DFT results

- AuAlCl4 [R-3m]: SevenNet-0 (machine-learned potential) (remark: doubtful: it includes the strain energy of another functional's geometry) E_form -0.55 eV atom⁻¹
- ScBN2 [Cmm2]: rev-vdW-DF2 E_form -0.65 eV atom⁻¹
- calcite-type ferric borate: BLYP (remark: doubtful: it includes the strain energy of another functional's geometry) E_form -1.90 eV atom⁻¹
- Ru2AsS [Pmm2]: DFT (LDA) E_form -0.10 eV atom⁻¹
- Nb3Mo3Co7 [R3m]: DFT (PBEsol) (remark: doubtful: it includes the strain energy of another functional's geometry) E_form -0.15 eV atom⁻¹
- Mo2S3Te [P-6m2], ordered P3m1 structure with 12% unlike-atom pairs: PET-OMAD-S (machine-learned potential) (remark: doubtful: it includes the strain energy of another functional's geometry) E_form -0.74 eV atom⁻¹
- AgSe3 [Im-3m]: DFT (PBEsol) E_form -0.01 eV atom⁻¹
- Al3B5As8 [Pm]: DFT (LDA) E_form 0.11 eV atom⁻¹
- La2CoZrO6 [P4/mmm]: DFT (PBEsol) E_form -2.85 eV atom⁻¹
- PBr3 [P63]: DFT (LDA) (remark: doubtful: it includes the strain energy of another functional's geometry) E_form -0.62 eV atom⁻¹
- Co2MoAl [Fm-3m]: DFT (PBE) E_form -0.20 eV atom⁻¹
- TaMoS3Se [P3m1]: PBE+D3(BJ) E_form -0.98 eV atom⁻¹